DFT results

Q: What does r2SCAN+D3(BJ) give for Mg2BaO3 (100) (space group Immm) (t_film = 8.9 Å)?
A: The EA is 1.48 eV.

Task: estimate the r2SCAN result for the (11-20) surface of V4InGaC2 (space group P-6m2) (7.4 Å film).
Answer: workfunction 3.85 eV

Task: estimate the HSE12 result for AlPd4 (space group P213).
Answer: DOS within ~0.4 eV of E_F 0.282 states/eV per atom

Task: estimate the LDA result for the (100) surface of CdHg4S2Se3 (space group I-4m2) (8.5 Å film).
Answer: EA 4.84 eV

Q: What does HSE06 give for the (100) surface of KNa4I5 (space group I4/mmm) (9.3 Å film)?
A: The calculated E_g is 4.16 eV.

Task: estimate the Stillinger-Weber (force field) result for Zn2Hg2SeTe3 (space group P3m1).
Answer: compression modulus 49 GPa

Q: What does HSE06 give for HfTiSi2O8 (space group Pm)?
A: The calculated largest gap near E_F is 3.573 eV and the calculated E_gap (HOMO-LUMO) is 3.573 eV.

Task: estimate the r2SCAN result for Al at the Ge position (AlGe) (site 4 of 8) in SnGe8Si (space group R3m) (substituted fraction x = 1/24).
Answer: DOS within ~0.4 eV of E_F 0.110 states/eV per atom

Task: estimate the PET-OMat-S (machine-learned potential) result for Sc at the Zr position (ScZr) (site 1 of 2) in TiZr4C5 (space group C2/m) (substituted fraction x = 1/12).
Answer: ΔE_sub 1.01 eV

Task: estimate the rev-vdW-DF2 result for Ca substituting for Cu in PtCu3 (space group Pm-3m) (1 in 24).
Answer: DOS within ~0.4 eV of E_F 0.377 states/eV per atom

Task: estimate the r2SCAN result for Al3PdZr3Ge2 (space group P31m).
Answer: DOS within ~0.4 eV of E_F 0.605 states/eV per atom

Task: estimate the PBEsol result for Ni substituting for Fe in Nb2Fe3Co (space group R-3m) (1 in 12) (remark: doubtful).
Answer: net spin magnetization integrated over the cell 10.95 μ_B